- Ni2SrP4 (No. 70): r2SCAN ΔEf -0.7 eV/atom
- AlPt2Mg4Si (No. 187), (0001)-oriented surface: r2SCAN non-dissociative H2 adsorption energy with the r2SCAN functional -0.08 eV